amorphous InGaZnO4 of low density (5.53 g/cm³), O atom (of a hydroxyl; neighbours Zn at 2.09 Å (which has 4 O), Ga at 2.11 Å (5 O), In at 2.15 Å (5 O); H at 0.993 Å; 0.99 Å from the defect) at interstitial H (charge +1; as a hydroxyl; nearest metals Zn at 2.5 Å, In at 2.6 Å, Zn at 2.6 Å, Ga at 2.7 Å and Zn at 2.9 Å) | LAK ΔSCF on r2SCAN geometries (remark: a learned potential made the glass; the structure isn't a minimum in HSE06; includes a lasting rearrangement of the glass; without the cell's charged background, about 0.2 eV higher per unit of positive charge) | O 1s binding energy relative to the average for oxygen in the defect-free film: 1.56 eV